Computed values

r²SCAN gives La₂Pd₃Zn₄Ga [P4̄m2] an ε″ (interband, 0.5 eV) of 136, an ε″ (interband, 0.75 eV) of 54, an ε″ (interband, 1 eV) of 37, an ε″ (interband, 1.25 eV) of 37, an ε″ (interband, 1.5 eV) of 23 and an ε″ (interband, 2 eV) of 14. r²SCAN predicts that Ho₂Ni₂In [P4/mbm] has an ε″ (interband, 3 eV) of 12 and an ε″ (interband, 5 eV) of 6.8. r²SCAN predicts that Ca₂IrPt₃Al₄ [P4̄m2] has an ε″ (interband, 0.5 eV) of 71, an ε″ (interband, 0.75 eV) of 61, an ε″ (interband, 1 eV) of 40, an ε″ (interband, 1.25 eV) of 32, an ε″ (interband, 1.5 eV) of 28 and an ε″ (interband, 2 eV) of 16. r²SCAN predicts that LaPt₃In₃ [P6₃/m] has an ε″ (interband, 3 eV) of 12 and an ε″ (interband, 5 eV) of 6.9. r²SCAN predicts that Ta2Rh9Cu [P4/mmm] has an ε″ (interband, 3 eV) of 25 and an ε″ (interband, 5 eV) of 8.1. r²SCAN predicts that YCu₆In₆ [Immm] has an ε″ (interband, 3 eV) of 15 and an ε″ (interband, 5 eV) of 5.7. r²SCAN predicts that BaNi₂Bi₂ [I4/mmm] has an ε″ (interband, 3 eV) of 9.5 and an ε″ (interband, 5 eV) of 8.7. r²SCAN gives Pt₇InP₂ [I4/mmm] an ε″ (interband, 3 eV) of 12 and an ε″ (interband, 5 eV) of 9.0. r²SCAN predicts that GdSnGe [Cmcm] has an ε″ (interband, 3 eV) of 15 and an ε″ (interband, 5 eV) of 9.9. r²SCAN predicts that LaRhCuAl₅ [Imm2] has an ε″ (interband, 3 eV) of 13 and an ε″ (interband, 5 eV) of 8.4. r²SCAN predicts that Sr2AgGe2 [C2/m] has an ε″ (interband, 0.5 eV) of 8.9, an ε″ (interband, 0.75 eV) of 6.9, an ε″ (interband, 1 eV) of 9.1, an ε″ (interband, 1.25 eV) of 13, an ε″ (interband, 1.5 eV) of 14 and an ε″ (interband, 2 eV) of 11. r²SCAN gives Hf₂Ni₆Ge [P3̄m1] an ε″ (interband, 3 eV) of 13 and an ε″ (interband, 5 eV) of 8.3. r²SCAN gives LaCu₂Al₄Si [Pmm2] an ε″ (interband, 3 eV) of 21 and an ε″ (interband, 5 eV) of 7.0. r²SCAN predicts that ordered LaZn₂In₁.₅Al₀.₅ [P4̄m2] has an ε″ (interband, 0.5 eV) of 32, an ε″ (interband, 0.75 eV) of 31, an ε″ (interband, 1 eV) of 33, an ε″ (interband, 1.25 eV) of 28, an ε″ (interband, 1.5 eV) of 24 and an ε″ (interband, 2 eV) of 24. r²SCAN gives Co₂FeAl [P4/mmm] an ε″ (interband, 0.5 eV) of 11, an ε″ (interband, 0.75 eV) of 37, an ε″ (interband, 1 eV) of 14, an ε″ (interband, 1.25 eV) of 16, an ε″ (interband, 1.5 eV) of 15 and an ε″ (interband, 2 eV) of 29. r²SCAN gives LiCeGe₂ [Pnma] an ε″ (interband, 0.5 eV) of 29, an ε″ (interband, 0.75 eV) of 21, an ε″ (interband, 1 eV) of 17, an ε″ (interband, 1.25 eV) of 17, an ε″ (interband, 1.5 eV) of 16 and an ε″ (interband, 2 eV) of 16.